Simulation summary

r²SCAN with semicore states predicts that an O atom (bonded to 2 Ga and 1 Zn at 1.80 to 1.95 Å) in amorphous Ga-Zn oxide (Ga:Zn = 1:1) (defect-free, quenched sample 6) (remark: such values missed their lab check; a learned potential made the glass) has a ¹⁷O quadrupole coupling constant (C_Q) of 5.01 MHz.

DFT-HSE06 gives an Al_Hf-W_Hf pair in ordered Hf₀.₅Zr₀.₅O₂ (Pc, #7) (polar orthorhombic phase, Hf and Zr in alternate (001) planes, charge -2, spin 3/2, about C1 symmetry, nucleus: Zr with 7 O at 2.04 to 2.24 Å, 3.39 Å from the atom with the most spin) (remark: hardly checked against measurements for such a metal; the isotropic part is numerically unsure by about 3 MHz; the isotropic part lacks core polarization) a smallest-magnitude principal value of the ⁹¹Zr hyperfine tensor of -5.45 MHz, an A(⁹¹Zr) principal value (middle in magnitude) of -6.15 MHz and a largest-magnitude principal value of the ⁹¹Zr hyperfine tensor of -6.45 MHz.

DFT-r2SCAN predicts that interstitial H in amorphous In2O3 (in cells of 150 atoms) (EF = EC, 18 sampled sites capable of trapping electrons) (remark: a learned potential made the glass; not checked against measurements) has a fraction of sites with thermodynamically stable charge state +1 of 100 %.

r²SCAN on r²SCAN+rVV10 geometries predicts that reacted AlCl3 (split into AlCl2 (on Ga and N) and Cl (on Ga)) on bare GaN(10-10) (coverage 1.01 per nm²) (remark: other products may be lower) has a change in vacuum level on adsorption (after minus before) of 0.64 eV.

RPBE on r²SCAN geometries gives hafnium diffusion by exchange with a vacancy in Ti (P6₃/mmc, #194) (Ti-site substitutional–vacancy pair, vacancy also on the Ti site) (remark: the same calculation in r2SCAN missed its lab check on differences between solutes; a structure wasn't relaxed in its final electronic state) a diffusion activation energy at the equilibrium vacancy concentration of 2.54 eV and an extrinsic diffusion activation energy (fixed vacancy concentration) of 0.46 eV.

DFT-r2SCAN gives the Rh_Cu-H_i pair in Cu (Fm3̄m, #225) (3.18 Å pair in a 108-site cell, 3 host atoms common to both first shells, H–Cu coordination number 6) a closest H-Cu contact of 1.80 Å.

DFT-HSE06 gives a single O vacancy in the near-interface region of an amorphous SiO₂/(2̄01)-oriented β-Ga₂O₃ structure (β-Ga₂O₃ side of interface 2, 6.1 Å deep, site bound to 4 Ga atoms) (remark: one site in one model; not converged with the cell's size; an unsure charge correction; this method missed its lab check) a spacing of the (q/q−1) and (q+1/q) charge transition levels, U_eff = ε(q/q−1) − ε(q+1/q), at q = +1 of -0.92 eV.

TASK predicts that C on O's site near the interface of amorphous Al2O3 on β-Ga2O3(-201) (0.8 Å into the β-Ga2O3 from interface 1) (remark: one site in one model; the same calculation in HSE06 missed its lab check) has a (0/-1) charge transition level above the VBM of β-Ga₂O₃ of 2.34 eV.

B3LYP-D4/C-PCM gives the second transition state in the aqueous cleavage of the Si-O bond of SiF-O at a bridgehead of the cage Si(OSiH2O)3SiH (a cluster model of SiO2) by F⁻ (3 further explicit waters, etchant at 1 mol/L, associative path; at this point: Si-O breaks) a Si(central)–O(leaving) bond length of 2.306 Å and an absolute value of the imaginary frequency of 191 cm⁻¹.

RPBE//rev-vdW-DF2 predicts that the reaction CH3CH2OH* → CH2CH2OH* + H* on Rh(111) precovered with 1.9 (MeCp) per nm² (1.57 nm² cell) (remark: it binds differently on the clean surface; the clean surface's cell may differ in width) has a change in transition-state energy from the clean surface, with both energies relative to the gas of 0.40 eV.

PBEsol ΔSCF on r²SCAN+rVV10 geometries predicts that a surface W atom (bonded to 10 W, and to S of the adsorbate; level with the adsorbate-free surface's top heavy atom; one of 3 alike) beside reacted SOCl2 (split into S (on W), O (on W) and 2 × Cl (on W)) on bare W(110) (coverage 0.88 per nm²) (remark: its lab check passed, but had no case like this; other products may be lower) has a W 4f7/2 binding energy (referenced to the Fermi level, calibrated to one measured line) of 31.26 eV and a binding energy offset of the tungsten 4f7/2 photoemission peak from the substrate's own peak of -0.13 eV.

PBEsol on HSE06 geometries gives Al on Si's site next to F on O's site in HfSiO4 (I41/amd) (charge -1, spin 1/2, about Cs symmetry, nucleus: Si with 4 O at 1.60 to 1.63 Å, 3.6 Å from the atom with the most spin) (remark: this charge is never the stable one) a spin-up minus spin-down electron count in the atom's Voronoi cell of 0.011 electrons.

r²SCAN with HSE06 band edges predicts that Li_Ga in luzonite-type Ga₀.₇₅Al₀.₂₅As (chemically ordered alloy, elemental reservoirs (Δμi = 0 for all species)) (remark: not checked against measurements) has a formation energy with the Fermi level at midgap of 0.69 eV and a ground-state defect charge for EF − EV = Eg/2 of -2 e.

PBEsol on HSE06 geometries gives Y_Zr in zircon (ZrSiO₄) (charge 0, spin 1/2, about C1 symmetry, nucleus: O with 1 Si at 1.66 Å and 2 Zr at 2.22 to 2.29 Å, 2.32 Å from the atom with the most spin) (remark: the defect's images may have set the spin's place; the sign means little, as η is near 1) a ¹⁷O quadrupole coupling constant of 3.23 MHz.

PBEsol at r²SCAN's lattice predicts that a Si_Al-Si_Al pair in theta-Al₂O₃ (charge state -2, Cs symmetry) has a mean bond length d_Si–O over 3 bonds of the defect Si that forms the shortest single Si–O contact of 1.671 Å and an average Si–O bond length (3 bonds) for the defect Si atom farther from its nearest O of 1.759 Å.

DFT-r2SCAN gives gallium diffusion by exchange with a vacancy in MoC (P6̄m2, #187) (C-site species + V_C pair, chemical-potential range cut off by elemental precipitation or spontaneous vacancies, stability against other compounds not imposed) (remark: this method missed its lab check; diffusion in real samples may be far faster) an activation energy for diffusion including vacancy formation in the molybdenum-rich limit of 3.76 eV and an activation energy for diffusion including vacancy formation in the carbon-rich limit of 4.19 eV.

r²SCAN+rVV10 gives rutile-phase TiO₂ containing 2 Ga in place of Ti and 1 vacant O site per 8 formula units ((101) epilayer commensurately strained on MoO₂, most stable atomic arrangement identified, sp. gr. P1) (remark: not checked against measurements; for one orientation of the dopants; the film keeps a shear from its dopants' order) an imposed in-plane lattice strain via the basal cell edge (+ = tensile) of 5.84 % and an in-plane strain εc imposed through lattice constant c (tensile > 0) of -6.49 %.

r²SCAN ΔSCF on HSE06 geometries predicts that a Si atom (bonded to 3 O at 1.60 to 1.66 Å and 1 C at 2.03 Å; 1.2 Å from the defect's centre; 1.1 Å into the amorphous SiO2 from the interface at the C face (000-1) of 4H-SiC) at an O vacancy (charge 0; 0.7 Å into the amorphous SiO2 from the interface at the C face (000-1) of 4H-SiC) in a stack of SiO₂/4H-SiC structure with polar interfaces (remark: atoms' shifts narrowly missed their lab check; one small model of the interface; the frozen core made Si's shifts 12% too large in test molecules; includes this model's interface dipole) has a ΔEB(Si 2p) relative to the mean EB inside the 4H-SiC without the defect of 1.98 eV.

r²SCAN with a full core hole predicts that an O atom (of a hydroxyl; neighbours Zn at 2.04 Å (which has 4 O), Zn at 2.05 Å (4 O), Zn at 2.12 Å (4 O); H at 0.979 Å; 0.98 Å from the defect) at interstitial H (charge +1; as a hydroxyl; nearest metals Zn at 2.3 Å, Zn at 2.4 Å, Ga at 2.5 Å, Zn at 2.5 Å and Zn at 2.5 Å) in a-Ga-Zn-O (cation ratio Ga:Zn = 1:2) (1 eV broadening applied, energy calibrant: measured ZnO peak) (remark: such values missed their lab check; a learned potential made the glass) has an O K-edge absorption threshold (taken at a cross-section of 0.25 Mb) of 533.70 eV, an O K-edge XAS intensity-weighted average energy (IWAE, 528–548 eV) of 539.27 eV, an O K-edge NEXAFS peak position (1st of 2) of 536.6 eV and an O K-edge XAS peak position (peak 2 of 2) of 538.8 eV.

HSE06 on r²SCAN geometries predicts that a Zn atom (bonded to 4 O; 3.33 Å from the defect) at an O vacancy with one H 2.2 Å away (charge -1; as H on metal; the missing O was bonded to 2 In and 1 Zn; the metals nearest to the vacant site are Zn at 1.7 Å, In at 2.0 Å, In at 2.4 Å, Zn at 2.9 Å and Ga at 3.5 Å) in a-In–Ga–Zn–O with cation ratio In:Ga:Zn = 2:1:2 (remark: such values missed their lab check; a learned potential made the glass; metals trap two of the electrons, and in HSE06 such forms are almost never as stable as charge +1) has a QCC C_Q for Zn-67 of -13.9 MHz.

harmonic transition-state theory on RPBE//rev-vdW-DF2 predicts that the dissociation of adsorbed SiBr₃CH₃ into adsorbed SiBr₂CH₃ and Br on Si/Ti-terminated C54 TiSi₂(131) (a < b < c setting) has a decadic logarithm of the forward rate coefficient in s⁻¹ at 200 °C of 11.8, a decadic logarithm of the forward rate coefficient in s⁻¹ at 300 °C of 12.0, a decadic logarithm of the forward rate coefficient in s⁻¹ at 400 °C of 12.2, a 300 °C reverse rate constant per site at unit coverages, log10(k/s⁻¹) of -6.2 and a log10 of the reactive sticking probability at 300 °C of -4.4.

r²SCAN+rVV10 gives the reaction Mg(acnac)* + F* + Hacnac(g) → Mg(acnac)2* + HF(g) (acnac = 4-iminopent-2-en-2-olate) at a top Mg atom (originally bonded to 5 F) on MgF2(110) (1.58 nm² cell) (remark: not checked against measurements; a state may be metastable) a reaction energy of the ligand uptake step of 1.13 eV.

transition-state theory on r²SCAN+rVV10 predicts that the reaction OH* → O* + H* (decomposition of an adsorbed fragment; the group's H moves to a surface N atom that is three or more bonds from its site, and its O atom bonds to a surface In atom that is two bonds from its site) at two bonded surface atoms (In-OH and N-H) on otherwise clean InN(11-20) (1.40 nm² cell) (remark: this method missed its lab check on barriers; the reference surface relaxed to a lower form) has a log10 k (k in s⁻¹) at 400 °C of 7.5, a log10 k (k in s⁻¹) at 550 °C of 8.3 and a log10 k (k in s⁻¹) at 700 °C of 8.9.

r²SCAN+rVV10 gives initially bare InP(110), after adsorbing 16.3 O per nm² (1.47 nm² cell) (remark: a rebuilt layer, which a real surface needn't reach) an average Bader charge before modification on lifted surface In bonded to 4 added O of 0.87 e and an average Bader charge after modification on lifted surface In bonded to 4 added O of 2.04 e.

r²SCAN on r²SCAN+rVV10 geometries gives a Ta atom (in C8H24N4O3Ta; bonded to 4 N and O, and to O of the surface) of the adsorbed product of the step O-Ta(NMe2)4* + O3 → O-Ta(NMe2)3(NMeCH2-OOOH)* (earlier: Ta(NMe2)5 binds at O-H and loses NMe2 as HNMe2) on α-cristobalite SiO₂(101) surface with 4.9 single silanol groups per nm² (adsorbed at a surface density of 0.61 × 10¹⁴ per cm²) (remark: the product may have lower forms) an initial-state Bader charge of Ta (no core hole) of 2.65 e, a final-state Bader charge of Ta, including the core-hole charge of 2.38 e and a Bader electrons gained by the adsorbate upon core-hole creation (overestimates the charge transfer) of 0.19.

DFT-HSE06 gives V_As with 2 H added near the interface of Al₂O₃ on As-terminated In₀.₅Ga₀.₅As(001) (1.1 Å deep in In₀.₅Ga₀.₅As, interface 1, top As-terminated In₀.₅Ga₀.₅As(001)/Al₂O₃ interface) (remark: one site in one model; the passivant doesn't stay bonded at the defect; its depth differs with its charge; this method missed its lab check) an a_iso (115In, atom with the most spin, q = +4) of 2824.5 MHz.

LAK + Landauer transport predicts that the RuAl(110)/TaN(111)/RuAl(110) sandwich with CsCl-type RuAl and 7 atomic planes of N-terminated rock-salt TaN (bottom-to-top order, 8:12:8 commensurate interface supercell (surface cells per layer), max. strain 3%, layer-to-layer twist of close-packed rows 7°, then 7°) (remark: the same calculation in r2SCAN missed its lab check on sharp joins of pure metals; an idealized interface; a form of nearly equal energy has another resistance; a layer is distorted or partly rebuilt) has a resistance-area product of 34.4 fΩ m², an average probability of electron reflection of 97.9 % and an area-normalised Landauer conductance, G/A of 0.02844 ×10¹⁵ S/m².

PBEsol on r²SCAN+rVV10 geometries gives an orthorhombic (Pca2_1) Hf₀.₅Zr₀.₅O₂(001) ferroelectric capacitor with Ti-terminated TiN(111) electrodes at zero bias (8 cation planes thick, ordered alloy, rock-salt TiN strained to fit the film, single domain, polarization counted from cubic fluorite, with Ge in place of all the outermost cations at its top interface, polarized away from the top interface) (remark: not checked against measurements; an interface reacted; the film became distorted at an interface; the reference film became distorted at an interface) a change in the top electron barrier on going from the stoichiometric to the off-stoichiometric interface of 1.31 eV.

DFT-HSE06 gives As_Ge in tetragonal GeO₂ (charge 0, spin 1/2, about D2h symmetry, nucleus: O with 2 Ge at 1.87 to 1.91 Å and 1 As at 1.93 Å, 1.93 Å from the atom with the most spin, mean of 4 alike) (remark: this charge is never the stable one) a principal component of A(¹⁷O) with the smallest absolute value of -92.8 MHz, a ¹⁷O HFC principal value Aii (second largest in magnitude) of -93.1 MHz, an oxygen-17 hyperfine interaction tensor eigenvalue farthest from zero of -140 MHz and a core contribution to the ¹⁷O Fermi contact term of 11.4 MHz.

RPBE on PBEsol geometries gives tantalum replacing platinum at the 60-degree (1/2)⟨110⟩ dislocation in Pt (Fm3̄m, #225) (dislocation with b = 1/2⟨110⟩ lying along ⟨110⟩ in the (111) slip plane, defect–image distance 8.3 Å along the line) (remark: the same calculation in r2SCAN missed its lab check in other metals) a binding energy to the dislocation (positive = attractive) of 0.08 eV.

DFT-r2SCAN gives Alᵢ in ordered Mg₀.₅Zn₀.₅O (Pmc2₁, #26) (alloy with an ordered atomic arrangement) a Bader charge of the Al atom in charge state +3 of 2.56 e and a Bader charge of the Al atom in charge state +1 of 2.52 e.

HISS gives interstitial O atom in the vicinity of the a-HfO₂/a-In₂O₃ interface (5.0 Å into amorphous In₂O₃ from interface 2, bonded to 2 In + 1 O at charge +2 and to 3 In at charge -2, EF at the VBM of amorphous In₂O₃, vs O₂ molecules) (remark: one site in one model; includes a wider rearrangement of the stack; the defect moves or rebonds away from this site; not converged with the cell's size; not checked against measurements) an E_f (q = 0) of 0.17 eV.